Calculated properties

At the LAK on r2SCAN geometries level, an H on metal at an O vacancy holding one H (charge +1) in amorphous In-Ga-Zn-O (In:Ga:Zn = 2:1:1) (remark: such values missed their lab check, which had only other elements; a learned potential made the glass; some sites include a lasting rearrangement of the glass) shows a size of the quadrupole coupling C_Q of ²H (mean over the 4 sites where it's bonded to 2 In and 1 Zn) of 0.032 MHz and a size of the quadrupole coupling C_Q of ²H (mean over the 3 sites where it's bonded to 1 In and 1 Ga) of 0.065 MHz.

According to LC-ωPBE-D3(BJ)/SMD//B3LYP-D4, the aqueous cleavage of the Si-O bond of Si(CH2NH2)(OH)2-OSiH3 (a cluster model of a low-k film or a silane's monolayer) by F⁻ (with 3 extra explicit water molecules and 1 M etchant, via an associative route) (remark: this method missed its lab check; the change with temperature is unreliable) has a log10 of the Eyring rate constant per bond (s⁻¹) at 80 °C and 1 M etchant of 3.9.

According to HSE06-D3(BJ)//r2SCAN+rVV10 with a CCSD(T) cluster correction, the etch step (*N)3Si(OH) + H2O(g) → (*N)2Si(OH)2 + *NH (H2O breaking the Si-N back bond) on β-Si₃N₄(10-10) (NH₂: 4.5 nm⁻², NH: 4.5 nm⁻²) (supercell cross-section 1.32 nm²) (remark: not checked against measurements) has an energy of adsorption before reaction (negative = favourable) of -0.59 eV.

According to r2SCAN+rVV10, one Al atom on a free-standing pristine TiS₂ monolayer with the octahedral 1T structure (remark: this method missed its lab check) has an Eb at the lowest-energy site, relative to the free atom (positive = bound) of 3.54 eV, a saddle-point energy for permeation relative to the free atom of -1.34 eV, a most favorable site energy measured from bulk aluminum of 0.20 eV and a transition-state energy for passing through the sheet, relative to bulk Al of 2.39 eV.

At the transition-state theory on HSE06-D3(BJ)//r2SCAN+rVV10 level, the reaction O-HfCl3* + Me2NNH2 → O-HfCl2(NHNMe2)* + HCl (co-reactant's ligand exchange; following O-H* + HfCl4 → O-HfCl3* + HCl; the grafted Hf is bonded to one O and one OH of the surface) on α-cristobalite SiO2(101) with 4.9 single silanols per nm² (1.63 nm² cell) (remark: r2SCAN+rVV10 missed its lab check on barriers; a barrierless path may exist; a lower path may exist; the products lie above the transition state; the saddle may be that of another motion) shows a log10 of the reaction rate per free site in s⁻¹ from the gas at 1 Torr and 200 °C of 3.0, a log10 of the reaction rate per free site in s⁻¹ from the gas at 1 Torr and 300 °C of 2.7, a log10 of the reaction rate per free site in s⁻¹ from the gas at 1 Torr and 400 °C of 2.5, a log10 of the rate constant in s⁻¹ from the adsorbed state at 100 °C of 2.0, a log10 of the rate constant in s⁻¹ from the adsorbed state at 200 °C of 4.6 and a log10 of the rate constant in s⁻¹ from the adsorbed state at 300 °C of 6.3.

At the HSE06 level, monoclinic (P21/c) ZrO2 with Si on 6.25% of the cation sites and uncompensated vacancies on 3.12% of the O sites (stress-free, one quasi-random Zr30Si2O62 cell) (remark: not checked against measurements) shows a shortest axis of the pseudocubic unit cell of 5.137 angstrom, a length of the middle pseudocubic axis of 5.176 angstrom and a length of the longest pseudocubic cell edge of 5.353 angstrom.

According to transition-state theory on optB88-vdW//r2SCAN+rVV10, bis(ethylcyclopentadienyl)ruthenium adsorbed on a full inhibitor layer of ethanol (bound by EtOH + OH* → C2H5O* + H2O; 5.9 per nm²) on a-HfO₂ slab with 6.7 surface OH per nm² (A = 1.19 nm², P = 10 Pa) (remark: not checked against measurements; one patch of a glass that a learned potential made; with estimated vibrations) has a common logarithm of the fraction of sites occupied by the intact molecule at equilibrium at 250 °C, disregarding reactions of -4.9.

According to r2SCAN, an O atom (bonded to 2 In and 1 Ga at 1.83 to 2.07 Å) in InGaZnO₄ in the amorphous phase (melt-quench model no. 3, without defects) (remark: such values missed their lab check; a learned potential made the glass) has a ¹⁷O quadrupolar coupling constant C_Q of 5.19 MHz and an electric-field-gradient (EFG) asymmetry η of 0.28.

According to r2SCAN on r2SCAN+rVV10 geometries, 2H-WSe₂ (P63/mmc) with a substitutional As_Se density of 6.7×10²⁰ cm⁻³ (2.08% of the Se sublattice) (layered crystal in bulk form, neutral dopant superlattice, r2SCAN+rVV10 cell parameters of the undoped host, SOC excluded) (remark: the same calculation in HSE06 missed its lab check) has a conductivity effective mass along c for the undoped host with rigid bands at the same hole concentration of 1.19 m_e and an optical effective mass perpendicular to the c axis of the undoped host in the rigid-band approximation at the same hole concentration of 0.754 m_e.

At the rev-vdW-DF2 on r2SCAN+rVV10 geometries level, the reaction Si-Si + NH3 → Si-NH2 + H-Si of one molecule with one Si-Si bond in hydrogenated amorphous silicon, with 10% H (modelled as H12Si108) (at one 2.37 Å bond picked as typical, with the attacked Si bonded to 4 Si, and the leaving Si to 4 Si at angles of 90°, 96° and 116° to the bond) (remark: barely checked against measurements; a learned potential made the glass; some cells of the glass have a lower form; probably about 0.2 eV too low, to judge by coupled cluster on molecules; the highest of 2 saddles) shows a transition-state energy relative to the gas-phase molecule and pristine glass of 2.59 eV.

According to harmonic transition-state theory on optB88-vdW//rev-vdW-DF2, the reaction N(CH3)2* + NH3* → HN(CH3)2* + NH2* on Mo/N-terminated β-Mo2N(001) (remark: the same calculation in rev-vdW-DF2 missed its lab check on barriers; the program warned about an electronic state) has a log10 of the forward rate constant in site⁻¹ s⁻¹ at 200 °C and unit coverages of 11.5, a log10 of the forward rate constant in site⁻¹ s⁻¹ at 300 °C and unit coverages of 11.6 and a log10 of the forward rate constant in site⁻¹ s⁻¹ at 400 °C and unit coverages of 11.6.

At the ωB97X-D3(BJ) level, gaseous SeH(SiMe3) (name: hydrido(trimethylsilyl)selenium) shows a centre-to-ligand Se–H distance of 1.466 angstrom, a d(Se–Si) of 2.286 angstrom and a H–Se–Si angle of 94 °.

At the harmonic transition-state theory on RPBE//rev-vdW-DF2 level, CH₃C(CH₂)N_ads → CH₂C(CH₂)N_ads + H_ads on silicon-terminated NiSi₂(111) shows a log10 k_fwd (s⁻¹) at 200 °C of 2.1, a log10 k_fwd (s⁻¹) at 300 °C of 3.9, a log10 k_fwd (s⁻¹) at 400 °C of 5.2 and a log₁₀(k_−1/s⁻¹), reverse step, per site with θ = 1 for each reacting adsorbate, T = 300 °C of 3.9.

According to r2SCAN ΔSCF, Mg on Ge's site in alpha-quartz GeO2 in P3121 (charge -2, atom: O with 1 Ge at 1.69 Å and 1 Mg at 1.93 Å, 1.9 Å from the defect) (remark: such values missed their lab check) has a ΔBE(O 1s) vs. defect-free bulk of -3.16 eV, an O 1s initial-state CLS vs. defect-free bulk of -3.17 eV and a final-state term of the O 1s CLS (referenced to the defect-free bulk) of 0.01 eV.

At the r2SCAN+rVV10 on rescaled rev-vdW-DF2 geometries level, Ni/Si-terminated NiSi(111) with F in a subsurface interstitial position (axes b < a < c, the most weakly bound atom of an adsorbed layer of 10.4 F atoms/nm² (8 per cell), with the others left on the surface, most stable site 2.15 to 4.3 Å deep) (remark: the same calculation in rev-vdW-DF2 missed its lab check on pure metals; a host atom moved far off its site; reference state: metastable, as a structure with a displaced host atom lies lower) shows a ΔE vs. F(ads) of 2.62 eV.

At the transition-state theory on rev-vdW-DF2//r2SCAN+rVV10 level, the reaction Si-H* + MoOCl4 → Si-MoOCl3* + HCl (ligand exchange on a hydrogen-ended surface) on Si(100)-(2×1), with one H on each dimer atom (1.18 nm² cell) (remark: not checked against measurements; a higher saddle may lie on the way; the path was followed in a higher electronic state) shows a log10 of the reaction rate per free site in s⁻¹ from the gas at 1 Torr and 100 °C of -3.6, a log10 of the reaction rate per free site in s⁻¹ from the gas at 1 Torr and 200 °C of -2.7, a log10 of the reaction rate per free site in s⁻¹ from the gas at 1 Torr and 300 °C of -2.0 and a log10 of the reaction rate per free site in s⁻¹ from the gas at 1 Torr and 400 °C of -1.6.

At the r2SCAN level, polar o-Hf₀.₅Zr₀.₅O₂ with 6.25% of the cations replaced by Lu and 1.56% of the O sites left vacant as compensation ((001) film, in-plane biaxial strain +2%, a single quasi-random Hf₁₅Zr₁₅Lu₂O₆₃ configuration) (remark: not checked against measurements) shows a mean static dielectric constant at fixed strain of 25.8, a static dielectric constant perpendicular to the film plane at constant strain of 27.0, an average ion-clamped dielectric constant ε∞ of 4.78, a clamped static relative permittivity along a (long axis) of 21.3, an ε22(0), electronic plus ionic, at fixed strain of 29.2 and a polar-axis (c) static dielectric constant, strain-clamped of 27.0.

According to r2SCAN ΔSCF on HSE06 geometries, a Si atom (bonded to 4 C at 1.83 to 1.89 Å; 2.7 Å from the defect's centre; 5.0 Å into the 4H-SiC from the interface) at interstitial C (charge +2; 7.3 Å into the 4H-SiC from the interface) in a stack of SiO2 on 4H-SiC(11-20) (remark: atoms' shifts narrowly missed their lab check; one small model of the interface; the frozen core made Si's shifts 12% too large in test molecules) has a Si 2p BE shift (reference: mean peak position inside defect-free 4H-SiC) of 1.22 eV.

At the rev-vdW-DF2 on r2SCAN+rVV10 geometries level, one Sn atom on suspended single-layer 1H-WSe₂ with two vertically aligned Se vacancies, one per face (remark: not checked against measurements) shows a penetration barrier through the sheet from the landing site of 3.08 eV.

According to HSE06, Zr-site C (C_Zr) in ordered Hf₀.₅Zr₀.₅O₂ in Cmmm has a lowest thermodynamically stable charge state of -2 e.

According to PBEsol ΔSCF on r2SCAN+rVV10 geometries, a C atom (bonded to 3 H and O) of intact adsorbed MeOH on (0001)-oriented wurtzite-phase ZnO, surface-hydroxylated to 5.6 bridging OH groups/nm² (surface coverage 0.92 nm⁻²) (remark: not checked against measurements; the slab has an unscreened polarization field; a bond of the surface opens) has a shift in carbon 1s binding energy from that of C bonded to 3 H and O in methanol vapor of -2.36 eV.

According to RPBE//rev-vdW-DF2, the reaction Mo(C6H6)(CO)3* + O* → Mo(C6H6)(CO)2* + CO2* on Mo(110) has an activation energy relative to the separately adsorbed reactants of 2.43 eV.

At the PBEsol level, W self-diffusion along the Σ9 (114)[1-10] symmetric tilt grain boundary in bcc W (remark: the same calculation in r2SCAN missed its lab check) shows an Ea along [1-10], with any defect formation energy included of 2.49 eV, an Ea along [22-1], with any defect formation energy included of 3.17 eV and an activation energy in the easiest direction minus the bulk value of -2.66 eV.

At the r2SCAN on r2SCAN+rVV10 geometries level, the reaction Si-O + H2 → Si-H + H-O of one molecule with one Si-O bond in BPSG (Si₂₈B₆P₄O₇₅ model, Si:B:P = 14:3:2) (for one 1.6 Å Si–O bond chosen for its low-energy transition state, attacked Si coordinated by 4 O, leaving O by 2 Si, Si–O–Si angle 149°) (remark: the same calculation in r2SCAN+rVV10 missed its lab check on reaction energies; the glass is a bond-switching model) shows an energy of reaction from the separated gas molecule and glass, negative when energetically favored of 1.04 eV.

At the transition-state theory on ωB97M-V//r2SCAN+rVV10 level, the ligand transfer F* + SiCl3(CH3) → Cl* + SiFCl2(CH3), which hands Cl to a top Al atom (originally bonded to 3 O and 3 F) on fluorinated α-Al2O3(0001), with 15.3 F per nm² (1.37 nm² cell) (remark: r2SCAN+rVV10 missed its lab check on barriers; a higher saddle may lie on the way; a surface atom is also pulled from its site) shows a log10 of the reaction rate per free site (s⁻¹) from the gas at 1 Torr and 150 °C of -31.1, a log10 of the reaction rate per free site (s⁻¹) from the gas at 1 Torr and 250 °C of -24.8, a log10 of the reaction rate per free site (s⁻¹) from the gas at 1 Torr and 350 °C of -20.6, a log10 of the rate constant (s⁻¹) from the adsorbed state at 150 °C of -23.4, a log10 of the rate constant (s⁻¹) from the adsorbed state at 250 °C of -16.6 and a log10 of the rate constant (s⁻¹) from the adsorbed state at 350 °C of -11.9.

According to r2SCAN, an O atom (bonded to 3 In and 1 Zn; 3.52 Å from the defect) at interstitial H (charge -1; as H on metal; nearest metals In at 1.8 Å, Zn at 1.8 Å, In at 3.0 Å, Zn at 3.1 Å and Zn at 3.2 Å) in amorphous In-Ga-Zn-O (In:Ga:Zn = 2:1:2) (remark: such values missed their lab check; a learned potential made the glass; usually not the lowest form at this charge) has a ¹⁷O quadrupolar coupling constant C_Q of 3.80 MHz and an electric-field-gradient (EFG) asymmetry η of 0.58.

According to HSE06 on r2SCAN geometries, an O atom (bonded to 1 In, 1 Ga and 1 Zn at 1.84 to 2.05 Å) in amorphous In-Ga-Zn-O (In:Ga:Zn = 1:3:2) (melt-quench model no. 5, without defects) (remark: such values missed their lab check; a learned potential made the glass; the sign means little, as η is near 1) has a ¹⁷O quadrupolar coupling constant C_Q of 4.84 MHz.

According to ωB97M-V//ωB97X-D3(BJ), gaseous V(OMe)3⁺ (cation of: trimethoxovanadium) has a ground-state multiplicity of 2.

At the r2SCAN + Boltzmann transport with a constant mean free path level, anti-ThCr2Si2-type BiLa₂O₂ (structure optimized with r2SCAN) (remark: this method missed its lab check; so anisotropic that a polycrystal's value can lie far from the mean; numerically unsure, as it hardly conducts in one direction) shows an ordinary Hall effect (OHE) coefficient in a weak a-axis magnetic field at 295 K (negative for electrons) of 6.78 ×10⁻¹⁰ m³/C, a RH (ordinary, B → 0, B ∥ c, T = 295 K, negative if electron-like) of -0.007 ×10⁻¹⁰ m³/C and a direction-averaged ordinary low-field Hall coefficient RH at 295 K (negative for electrons) of 4.52 ×10⁻¹⁰ m³/C.

According to harmonic transition-state theory on r2SCAN+rVV10//rev-vdW-DF2, the fragmentation of surface-bound Si₃H₈ into surface-bound SiH₃SiH₂ and SiH₃ on the Si-terminated (021) plane of C49-type TiSi₂ (a shortest, b longest) (remark: the same calculation in rev-vdW-DF2 missed its lab check on barriers; further bonds break past the saddle) has a log₁₀(k_−1/s⁻¹), reverse step, per site with θ = 1 for each reacting adsorbate, T = 300 °C of 1.9 and a log10 γ at 300 °C, γ = reaction probability per gas-surface collision of 0.0.

According to PBEsol, Ru at an interstitial site (Ruᵢ) in alpha-gallium nitride (in the lowest-energy configuration along its migration path) (remark: not checked against measurements) has a lowest eigenvalue of the elastic dipole tensor in charge state +2, with the Fermi level at the VBM (positive for lattice expansion) of 7.2 eV, an intermediate principal value of the elastic dipole tensor (positive = expansive) for charge state +2, Fermi level at the VBM of 21.0 eV and a most positive principal value of the elastic dipole tensor for charge state +2, Fermi level pinned at the VBM (positive for an expansive defect) of 21.0 eV.

At the ωB97M-V/SMD//B3LYP-D4 level, Ge-Si bond breaking by HF₂⁻(aq) in SiGe modeled as a Ge(SiH₃)₂F-SiH₃ cluster (3 extra explicit H2O, [etchant] = 1 M, direct route, no adduct) (remark: this method missed its lab check; ωB97M-V's barriers for Ge and SiGe are far above those from measured etch rates) shows an overall free-energy barrier ΔG‡ (25 °C, largest climb from the reactants or any earlier minimum) of 143.3 kJ mol⁻¹, a log10 of the Eyring rate constant per bond (s⁻¹) at 25 °C and 1 M etchant of -12.3 and a base-10 logarithm of the second-order rate constant per bond in L/(mol·s) from the Eyring equation at 25 °C and infinite dilution of -12.3.